Calculated properties

Crystal; Symmetry; System; Method; Remark; Result
La₂MgCu₂; P4/mbm, No. 127; DFT-r2SCAN optimised crystal structure; LAK + Boltzmann transport with a constant mean free path; the same calculation in r2SCAN missed its lab check; "apparent charge-carrier density from the modulus of the mean Hall constant at 295 K 4.26 ×10²² cm⁻³; Hall mobility at 295 K normalized to a 1 nm mean free path 0.903 cm2/V·s"
monoclinic HfO₂; P2₁/c, No. 14; B in an interstitial position, charge -1, atom: O with 1 B at 1.41 Å and 3 Hf at 2.12 to 2.27 Å, 1.4 Å from the defect; HSE06 ΔSCF on r2SCAN geometries; such values missed their lab check; "O 1s BE shift referenced to the same crystallographic site in the pristine host 1.56 eV; O 1s core-level binding energy shift relative to the average over O sites in the perfect crystal 1.30 eV"
gaseous CHFCl2⁺; -; doublet, cation of: dichlorofluoromethane; ωB97X-D3(BJ); -; "distance between the carbon and hydrogen atoms 1.090 Å; distance between the carbon and fluorine atoms 1.297 Å; carbon–chlorine distance (centre to ligand) 1.785 Å; chlorine–carbon–chlorine angle 89 °; θ(Cl–C–F) 113 °; θ(Cl–C–H) 112 °"
SiH2(NHtBu)2 adsorbed on bare Ru(0001); -; non-dissociative adsorption, θ = 0.63 nm⁻²; r2SCAN+rVV10; "this method missed its lab check; at best metastable, as a reacted form is lower in r2SCAN+rVV10"; E_slab+ads − E_slab − E_ads,free -1.09 eV
surface reaction CH₃CH₂CH₂_ads → CH₃CHCH₂_ads + H_ads on single-crystal Rh(111); -; -; r2SCAN+rVV10//rev-vdW-DF2; "not checked against measurements; the slab's lower magnetic state isn't used"; surface reaction energy ΔE, each adsorbate in its own cell -0.51 eV
In-Ga-O in the amorphous phase (In:Ga at. ratio 1:5); -; "Ga atom (neighbours O at 1.91, 1.92, 1.95, 2.02 and 2.06 Å; nearest metal Ga at 2.96 Å; 5.12 Å from the defect) at an O vacancy (charge +1; the missing O was bonded to 4 Ga; nearest metals Ga at 1.9 Å, Ga at 2.2 Å, Ga at 2.3 Å, Ga at 2.4 Å and Ga at 3.5 Å)"; DFT (r2SCAN); "a learned potential made the glass; it may ionize in a larger cell; this form is never the stable one in HSE06"; "Ns↑ − Ns↓ in the atom's PAW sphere 0.007 electrons; p component of the local spin magnetization in the PAW sphere 0.003 electrons; local d spin magnetization in the PAW sphere 0.000 electrons"
interstitial H in amorphous In-Ga-Zn oxide (In:Ga:Zn = 3:2:1); -; mean over samples; r2SCAN + transition-state theory; "a learned potential made the glass; the activation energy is too high, to judge by measurements"; activation energy of the defect's diffusivity at charge +1, 100 to 400 °C 1.13 eV
gas-phase ligand exchange between MoO₂I₂ and SiH₂Cl₂ to form MoO₂ClI and SiH₂ClI; -; -; ωB97X-D3(BJ); -; "r_Mo–Cl (new bond in product 1) 2.24 Å; Mayer bond order of the new Mo-Cl bond in the first product 1.00; Hirshfeld charge of Mo in the first product 0.82 e; interatomic distance R(Si-I) of the newly created bond in the second product 2.41 Å; Mayer bond order between the newly bonded Si and I atoms in the second product 1.18; Hirshfeld partial charge q(Si) in the second product 0.30 e"
wurtzite GaN; P6₃mc, No. 186; N vacancy neighboring a Fe-for-Ga substitution, charge +1, spin 5/2, about Cs symmetry, nucleus: Ga with 3 N at 1.92 Å, 3.23 Å from the atom with the most spin; hybrid DFT (HSE06); -; "⁶⁹Ga quadrupolar coupling constant CQ 58.4 MHz; EFG asymmetry parameter η 0.02; atomic spin population (Voronoi partitioning) 0.032 electrons; Ns↑ − Ns↓ in the atom's PAW sphere 0.003 electrons; integrated p spin density inside the atomic PAW sphere 0.011 electrons; d-projected spin magnetization within the atom's PAW sphere 0.001 electrons"
hydroxylated wurtzite ZnO(0001), with 5.6 bridging OH per nm²; -; "Cl atom (in ClMoO2; bonded to Mo, and to Zn of the surface) of the adsorbed product of the step O-H* + MoO2Cl2 → O-MoO2Cl* + HCl, coverage 0.92 per nm²"; PBEsol ΔSCF on r2SCAN+rVV10 geometries; "its lab check passed, but had no case like this; the slab has an unscreened polarization field; the slab's own field lowers the top's lines by roughly 0.2 eV against the substrate's; the product may have lower forms"; Cl 2p3/2 binding energy (referenced to the vacuum level of the adsorbate-free surface, calibrated to one measured line) 201.79 eV
(0001) surface of fluorinated α-Al₂O₃, 15.3 F atoms/nm²; -; reaction Al(CH3)3* → Al vacancy + Al(CH3)3(g) at a top Al atom (originally bonded to 3 O and 3 F), surface area of 1.37 nm² per cell; r2SCAN+rVV10; not checked against measurements; etch product desorption energy 0.72 eV
HF₂⁻-induced splitting of Ge(OH)₃-OGeH₃ (GeO₂ model cluster) at its Ge–O bond under aqueous conditions; -; 3 extra explicit H2O, [etchant] = 1 M, associative pathway; ωB97M-V/C-PCM//B3LYP-D4; this method missed its lab check; "ΔG of the reactant complex vs. separated reactants (25 °C) 15.2 kJ mol⁻¹; free energy of the Ge–F bond-forming transition state TS1 relative to the isolated reactants at 25 °C 34.6 kJ mol⁻¹; Gibbs free energy at 25 °C of adduct intermediate Int1 referenced to the infinitely separated reactants 4.0 kJ mol⁻¹; Gibbs free energy of the second transition state (H transfer) relative to the separated reactants at 25 °C 22.5 kJ mol⁻¹; second-intermediate free energy referenced to the free reactants (adduct, 25 °C) 11.0 kJ mol⁻¹; free energy of the third transition state (Ge-O bond breaking) with respect to the isolated reactants at 25 °C 21.3 kJ mol⁻¹"
Si(110) surface with each topmost Si atom bonded to one H atom; -; etch step (*Si)(*SiH)2SiH + HF(g) + H2O(g) → (*Si)(*SiH)SiHF + *SiH2 + H2O(g) (HF breaking the Si-Si chain bond, with H2O as the proton's relay), simulation cell of 1.25 nm²; HSE06-D3(BJ)//r2SCAN+rVV10; not checked against measurements; "ΔE_ads of the co-adsorbed reactant pair (negative if favorable) -0.65 eV; reaction energy ΔEr (free reactants → free products) -0.07 eV; relative energy of the adsorbed product state (separated reactants = 0) -0.25 eV; energy required to desorb the volatile reaction product 0.18 eV"
(110) rs-MgO/rs-BeO SL; -; 7 and 1 cation planes in turn, stress-free, space group Pm, pseudocubic axes a ≤ b, single domain at 0 K and fixed strain; DFT (LDA); "not checked against measurements; r2SCAN+rVV10 misses the rise in permittivity seen in real (Be,Mg)O films"; "mean zero-frequency dielectric permittivity ε(0) 9.34; out-of-plane εs 8.89; zero-frequency relative permittivity along a 9.16; static dielectric constant along b 9.16; static dielectric tensor component εcc 9.68"
a-SiO₂ with F at an areal density of 4.1 × 10¹⁴ cm⁻²; -; etch step (*O)2SiF2 + CF2(g) → (*O)SiF2-CF2-*O (CF2 inserting into the Si-O back bond), cleaving the 1.61 Å bond of one Si at the site, initially bound to F (1.56, 1.58 Å) and O (1.60, 1.61 Å), 1.45 nm² slab cell; transition-state theory on HSE06-D3(BJ)//r2SCAN+rVV10 with a CCSD(T) cluster correction; "r2SCAN+rVV10 missed its lab check on barriers; one patch of a glass that a learned potential made; one site of one small amorphous model; the surface is metastable, as it has a lower form"; "log₁₀ of the barrier-crossing rate (s⁻¹ per free site) from the gas phase at 25 °C and 1 Torr -11.8; log₁₀ of the barrier-crossing rate (s⁻¹ per free site) from the gas phase at 250 °C and 1 Torr -6.4; log₁₀ of the barrier-crossing rate (s⁻¹ per free site) from the gas phase at 600 °C and 1 Torr -3.3; log10 of the forward rate constant (s⁻¹) at 25 °C, starting from the adsorbed reactant -3.7; log10 of the forward rate constant (s⁻¹) at 250 °C, starting from the adsorbed reactant 2.6"
amorphous InGaZnO₄ quenched at 3 K/ps; -; "In atom (bonded to 6 O; 2.61 Å from the defect) at interstitial H (charge +1; as a hydroxyl; nearest metals In at 2.6 Å, Zn at 2.6 Å, In at 2.6 Å, Ga at 2.7 Å and Zn at 2.9 Å)"; HSE06 on r2SCAN geometries; "such values missed their lab check, which had only other elements; a learned potential made the glass; includes a lasting rearrangement of the glass"; ¹¹⁵In quadrupole coupling C_Q (eQV_zz/h) -192 MHz
native oxide of Co metal (wurtzite CoO(0001) model, 5.7 bridging OH groups per nm²); -; "reaction MoCl5 → MoCl4* + Cl* at a full inhibitor layer of acetylacetone (enol) (bound by Hacac + OH* → C5H7O2* + H2O; 2.8 per nm²), 1.40 nm² surface unit cell, gas-phase pressure of 10 Pa"; transition-state theory on r2SCAN+rVV10; "not checked against measurements; a higher saddle may lie on the way; from a constrained structure, not a true saddle; its electronic state is in doubt; other bonds change too; the product can fall back, so it assumes a further step that takes 1 s; with estimated vibrations"; "log10 of the net rate per site in s⁻¹ at 250 °C, ignoring competing reactions -2.1; log10 of the net rate per site in s⁻¹ at 400 °C, ignoring competing reactions -1.5; log10 of the net rate per site in s⁻¹ at 550 °C, ignoring competing reactions -1.2"
tetragonal P42/nmc ZrO₂ with Zn and W substituting 3.12% and 3.12% of the cations, respectively; -; fully relaxed Zr₃₀ZnWO₆₄ supercell, one special quasi-random structure; DFT-PBEsol; the same calculation in r2SCAN+rVV10 missed its lab check; "⟨ε^S⟩, static relative permittivity 53.0; smallest principal value of εr^S (static) 20.7; intermediate principal value of the clamped static dielectric tensor 67.7; largest principal static dielectric constant at fixed strain 70.7"
oxygen vacancy (V_O) in amorphous indium zinc oxide with In:Zn = 2:1; -; 168-atom supercell, sample 5; HISS; "a learned potential made the glass; not checked against measurements; corrected for the glass's own relaxation"; macroscopic migration barrier, highest saddle on the easiest long-range path minus deepest-site energy, q = +2 1.19 eV
β-Si3N4(0001) with 6.0 NH2 and 6.0 NH per nm²; -; "band of the scissor of NH2 bonded to two Si (one mode per cell) at the reacting site after the step N-MoF5* + N2H4 → N-MoF4(NHNH2)* + HF (earlier: MoF6 binds at N-H and loses F as HF; one surface proton had also moved), 1.5 nm² cell"; rev-vdW-DF2; "not checked against measurements; the product may have lower forms"; per-cell infrared absorption intensity for light polarized normal to the surface 19 km/mol
BaZrO₃ with the perovskite structure; -; biaxially strained (001) film, ε = -1%, space group I4/mcm; r2SCAN+rVV10; not checked against measurements; "strain energy referenced to the fully relaxed, stress-free cell 13.9 meV per formula unit; average in-plane normal stress (positive in tension) -3.1 GPa"
a shorted capacitor of polar (Pca21) Hf0.5Zr0.5O2 (001) between Ir(111) electrodes; -; 8 cation planes thick, ordered alloy, fcc Ir strained to fit the film, abrupt single-domain model, polarization counted from cubic fluorite, at the interface that the polarization points toward; r2SCAN+rVV10; "not checked against measurements; the electrode is strained by up to 6.7%; the film reconstructed here"; "interfacial O–Ir contact density (O in the film, Ir in the electrode) 5.0 per nm²; shortest O(film)–Ir(electrode) distance 2.12 Å; ⟨d⟩ of O(film)–Ir(electrode) contacts 2.14 Å; interfacial Zr–Ir contact density (Zr in the film, Ir in the electrode) 15.1 per nm²; shortest Zr(film)–Ir(electrode) distance 2.72 Å; ⟨d⟩ of Zr(film)–Ir(electrode) contacts 3.27 Å"
4H-SiC; -; N in an interstitial position neighboring H in an interstitial position, 4H polytype, charge 0, Cs symmetry, local vibrational mode: the 3rd highest of 8, mainly a stretch of C-N; DFT (r2SCAN); -; "fraction of the mode's kinetic energy localized on the defect's N atom 0.49; kinetic energy fraction of the mode localized on a C neighbor at 1.09 Å from the defect H 0.48; angle between the c axis and the displacement of the defect N atom 75 °"
germanium-doped wurtzite GaN (6.25% of the cation sites) with 2.08% compensating cation vacancies; -; cell and ions relaxed to zero stress, one Ga₄₄Ge₃N₄₈ SQS cell, single ferroelectric domain; DFT-PBEsol; not checked against measurements; "piezoelectric constant e33 0.77 C/m²; piezoelectric constant e31 -0.41 C/m²; piezoelectric constant e15 -0.30 C/m²; effective thin-film piezoelectric coefficient e31,f -0.60 C/m²"